{"compound": "orthorhombic hafnium oxide (HfO₂)", "space_group": "Pca2₁", "system": "fluorine–carbon defect pair (F_O–C_O), charge 0, spin 1/2, on the O site with 3 Hf at a mean 2.10 Å and the O site with 4 Hf at a mean 2.18 Å, about C1 symmetry, nucleus: O with 3 Hf at 2.01 to 2.17 Å, 2.82 Å from the atom with the most spin", "method": "HSE06", "remark": "this charge is never the stable one; the electron may be partly the host's own", "integrated p spin density inside the atomic PAW sphere [electrons]": 0.014}
{"compound": "Al segregant at the coincidence interface between Ir(111) and β-Si₃N₄(0001)", "system": "solute coverage 1 atom per 1.60 nm², 25:3 coincidence cell, 30° rotation, Si₃N₄ strained 3.2% and 3.2%", "method": "RPBE", "remark": "the same calculation in r2SCAN missed its lab check; an idealized interface, with no sites tried inside the Si3N4; the fracture surfaces are metastable; includes a transfer of charge that parted faces wouldn't have", "free-surface minus interface segregation energy per solute atom (Rice-Wang, negative = embrittling), with the solute on the Si₃N₄ fracture surface [eV]": 1.27}
{"compound": "O vacancy in the vicinity of the a-In₂O₃/a-HfO₂ interface", "system": "a-In₂O₃ side, 3.7 Å from interface 1, site with 3 In nearest neighbors", "method": "HISS", "remark": "one site in one model; a lower structure may be missing; the same calculation in HSE06 missed its lab check", "Hubbard U of the defect level, U_eff, with q = +1 as the middle charge state [eV]": -0.72}
{"compound": "TiN(100), clean surface", "system": "gain peak (mostly the antisymmetric C-H stretch of CH3 bonded to Si) in the infrared difference spectrum (after less before, reacting groups only, field normal to the surface, 20 cm-1 line width) of the step SiMe3Cl → SiMe3* + Cl*, slab model with a cell area of 1.2 nm²", "method": "r2SCAN+rVV10", "remark": "not checked against measurements; the product may have lower forms", "IR intensity gain per cell, expressed as a single line of equal peak height [km/mol]": 6.2}
{"compound": "α-cristobalite SiO₂(101) with a single-silanol density of 4.9 nm⁻²", "system": "reaction O-GaMe2* + N2O → O-GaMe(OMe)* + N2 (oxidant's insertion; following O-H* + GaMe3 → O-GaMe2* + CH4; the grafted Ga is bonded to one O and one OH of the surface), computational cell spanning 1.63 nm^2", "method": "HSE06-D3(BJ)//r2SCAN+rVV10", "lowest unoccupied orbital energy of the slab on the vacuum scale after the step, once any gaseous product has left [eV]": -1.22}
{"compound": "W-substitutional Lu in freestanding ML 2H-WS₂", "method": "rev-vdW-DF2", "remark": "such values missed their lab check", "transition level ε(+/0) measured from the VBM [eV]": -0.16, "transition level ε(+/0) measured down from the CBM [eV]": 2.03, "vacuum-aligned ε(+1/0) [eV]": -6.09, "transition level ε(0/-) measured from the VBM [eV]": 0.68, "transition level ε(0/-) measured down from the CBM [eV]": 1.18, "vacuum-aligned ε(0/-1) [eV]": -5.25}
{"compound": "aluminum-doped Hf₀.₂₅Zr₀.₇₅O₂ in the polar Pca2_1 phase, Al on 12.5% of cation sites with compensating V_O on 3.12% of O sites", "system": "fully relaxed, one Zr₂₁Hf₇Al₄O₆₂ special quasirandom structure (SQS), single-domain, x_1 along the long axis and x_3 along P, with P referenced to fluorite", "method": "LDA", "remark": "not checked against measurements; a more distorted form of the stress-free polar phase is lower; functionals disagree widely", "piezoelectric coefficient e33 [C/m²]": -2.07}
{"compound": "c-silicon", "system": "gallium–gold defect pair (Ga_Si–Au_Si), charge +1, spin 1/2, about Cs symmetry, nucleus: Si with 4 Si at 2.33 to 2.36 Å, 6.14 Å from the atom with the most spin, mean of 2 alike", "method": "HSE06", "remark": "the isotropic part lacks core polarization", "²⁹Si isotropic hf coupling (A_xx + A_yy + A_zz)/3 [MHz]": -8.22, "axial component b of the ²⁹Si hyperfine tensor (A∥ = a + 2b) [MHz]": -4.10}
{"compound": "NH₂/H-terminated GaN(101̄0) (NH₂ on every top Ga, H on every top N) with 2.0 NH₂ nm⁻² exchanged for Cl", "system": "in-plane supercell area: 0.99 nm2", "method": "r2SCAN+rVV10", "remark": "from a provisional projection", "bond-averaged Cl-Ga ICOHP for added Cl atoms with Ga coordination number 1 [eV]": -6.24, "mean BO(Cl–Ga) by ICOBI, added Cl bonded to 1 Ga": 0.77}
{"compound": "α-Al2O3", "space_group": "R-3c", "system": "Zn on Al's site next to Zn on Al's site, charge 0, spin 1, about Ci symmetry, nucleus: Zn with 6 O at 1.91 to 2.16 Å, part of the defect, 1.98 Å from the atom with the most spin, mean of 2 alike", "method": "PBEsol on HSE06 geometries", "remark": "HSE06, which gave the structure, may spread the hole too far; the isotropic part lacks core polarization", "isotropic hyperfine coupling constant of ⁶⁷Zn [MHz]": -16.6, "⁶⁷Zn anisotropic hyperfine constant b (A∥ = a + 2b) [MHz]": 1.59}
{"compound": "substitutional H on an O site in amorphous gallium tin oxide (Ga/Sn = 1/1)", "system": "averaged across sites, E_F at the CBM, relative to half the O₂ and half the H₂ energies", "method": "DD-PBE0", "remark": "a learned potential made the glass; not checked against measurements", "formation energy in charge state +1 [eV]": 3.71}
{"compound": "monoclinic HfO₂(001)/amorphous SiO₂ stack", "system": "O atom (bonded to 2 Hf at 1.92 to 1.95 Å with an angle of 131°; 5.0 Å from the defect's centre; 0.2 Å into the monoclinic HfO2 from the interface) at interstitial H (charge -1; 1.5 Å into the amorphous SiO2 from the interface) in a stack", "method": "HSE06 ΔSCF", "remark": "atoms' shifts narrowly missed their lab check; one small model of the interface; atoms move off their sites", "O 1s XPS peak shift on the binding-energy scale, measured from the mean position inside the defect-free monoclinic-phase HfO₂ [eV]": -1.49}
{"compound": "reaction TaH(Cp)* → TaH* + (Cp)* on N-terminated ε-TaN(10-11)", "method": "optB88-vdW//rev-vdW-DF2", "remark": "the same calculation in rev-vdW-DF2 missed its lab check; a much lower path may exist; only an estimate, as no saddle converged", "barrier height from the adsorbed reactant to the transition state [eV]": 2.12}
{"compound": "CH3O adsorbed on Ru(0001) precovered with 1.9 (MeCp) per nm²", "system": "1.59 nm² cell", "method": "optB88-vdW//rev-vdW-DF2", "remark": "the same calculation in rev-vdW-DF2 missed its lab check on clean surfaces; the clean surface's cell may differ in width", "E_ads − E_ads(clean surface), positive if weaker [eV]": 0.04}
{"compound": "GaF3(01-12) with one added GaF3 unit", "system": "reaction GaI2* + F* → GaFI2(g) at the added Ga atom (originally bonded to 6 F), 2.01 nm² cell", "method": "ωB97M-V//r2SCAN+rVV10", "remark": "not checked against measurements", "energy cost of releasing the etch product from the surface into the gas phase [eV]": 2.49}
{"compound": "Si-Si bond cleavage in Si(SiH₃)F₂-SiH₃ (a cluster model of silicon) by F⁻ in aqueous solution", "system": "2 extra explicit H2O, [etchant] = 1 M, associative pathway", "method": "r2SCAN-D4/SMD//B3LYP-D4", "remark": "this method missed its lab check", "Gibbs energy of activation at 25 °C taken as the largest increase from the reactants or any preceding minimum [kJ/mol]": 59.0, "log10 of the Eyring rate constant per bond (s⁻¹) at 25 °C and 1 M etchant": 2.5}
{"compound": "trigonal ditantalum nitride (Ta₂N)", "space_group": "P3̄1m", "system": "rhodium diffusion via vacancies, occupying the Ta lattice site, associated with a missing Ta atom", "method": "r²SCAN", "remark": "not checked against measurements; activation energies built on it missed their lab check", "in-plane migration barrier, (001) plane [eV]": 3.24, "E_m (3D), upper bound [eV]": 3.84, "E_saddle,max (solute hops) − E_min (solute–vacancy pair) [eV]": 1.71}
{"compound": "bilayer of GaSe-type Ga2SSe (S-Ga-Ga-Se from the bottom) on PtSe2 in AbC BccB stacking", "system": "stacking notation starts at the bottom, capitals mark anions, common in-plane lattice imposed on the layers", "method": "rev-vdW-DF2", "remark": "not checked against measurements", "vacuum-aligned VBM (upper-side vacuum) [eV]": -5.457, "E_CBM w.r.t. the vacuum above the top surface [eV]": -4.210}
{"compound": "hexagonal silicon carbide (SiC)", "space_group": "P6₃mc", "system": "Ni interstitial at the Si core of the vacancy-type Frank partial, 4H polytype, b = 1/4[0001], line direction ⟨11-20⟩, fault plane (0001), lowest-energy core found, one defect every 12.3 Å along the line", "method": "r²SCAN", "remark": "this method missed its lab check in Si; the clean core has a lower form, which was corrected for; the core shifts or is rebuilt, so it depends on the defects' spacing", "E_b to the dislocation (E_b > 0 attractive), E_F − E_VBM = 0.57 eV [eV]": 3.29, "E_b to the dislocation (E_b > 0 attractive), E_F − E_VBM = 1.74 eV [eV]": 2.43}
{"compound": "insertion reaction TaI₅ + GeH₂ → Ta(GeH₂I)I₄ in the gas phase", "method": "ωB97M-V//ωB97X-D3(BJ)", "remark": "this method missed its lab check on transition metals' reaction enthalpies; the bond is only partly broken in the product", "ΔH_rxn at 298 K [kJ/mol]": -181.8, "Gibbs free energy of reaction at 100 °C and 1 bar [kJ/mol]": -120.4, "Gibbs free energy of reaction at 200 °C and 1 bar [kJ/mol]": -103.6, "Gibbs free energy of reaction at 300 °C and 1 bar [kJ/mol]": -87.0, "Gibbs free energy of reaction at 400 °C and 1 bar [kJ/mol]": -70.4}
{"compound": "wurtzite aluminum nitride", "space_group": "P6₃mc", "system": "zirconium–sulfur defect pair (Zr_Al–S_N), charge 0, spin 1, about C3v symmetry, nucleus: Al with 4 N at 1.83 to 1.91 Å, 3.2 Å from the atom with the most spin, mean of 6 alike", "method": "r2SCAN on HSE06 geometries", "remark": "the sign means little, as η is near 1", "²⁷Al C_Q [MHz]": -3.69}
{"compound": "amorphous InGaZnO4 of low density (5.24 g/cm³)", "system": "O atom (neighbours Ga at 1.82 Å (which has 4 O), In at 2.16 Å (5 O), In at 2.19 Å (6 O); 3.47 Å from the defect) at an O vacancy with one H 2.3 Å away (charge +1; as H on metal; the missing O was bonded to 1 In, 1 Ga and 1 Zn; the metals nearest to the vacant site are In at 2.1 Å, Zn at 2.4 Å, Ga at 3.3 Å, In at 3.5 Å and Zn at 3.7 Å)", "method": "HSE06 on r2SCAN geometries", "remark": "such values missed their lab check; a learned potential made the glass; includes a lasting rearrangement of the glass; the sign means little, as η is near 1", "NQCC C_Q for ¹⁷O [MHz]": 4.53, "quadrupole asymmetry parameter η": 0.98}
{"compound": "non-crystalline In-Zn oxide of metal composition In:Zn = 1:2", "system": "O atom (bonded to 2 In and 2 Zn; 2.52 Å from the defect) at an O vacancy with one H 2.4 Å away (charge -1; as H on metal; the missing O was bonded to 2 In and 2 Zn; the metals nearest to the vacant site are In at 1.8 Å, Zn at 2.2 Å, In at 2.4 Å, Zn at 2.4 Å and Zn at 3.5 Å)", "method": "r²SCAN", "remark": "such values missed their lab check; a learned potential made the glass; it may ionize in a larger cell; metals trap two of the electrons, and in HSE06 such forms are almost never as stable as charge +1; the sign means little, as η is near 1", "NQCC C_Q for ¹⁷O [MHz]": 2.51, "quadrupole asymmetry parameter η": 0.99}
{"compound": "unmodified copper (100)", "system": "ordered monolayer of the sulfonic acid C10H5F17O3S (R-SO3H → RSO3* + ½ H2, R = 1H,1H,2H,2H-perfluorodecyl), Γ = 2.25 molecules nm⁻², 1/cell", "method": "optB88-vdW on rev-vdW-DF2 geometries", "remark": "not checked against measurements", "SAM formation energy per molecule vs the unfunctionalized surface and gas-phase precursor (negative if exothermic) [eV]": -2.31}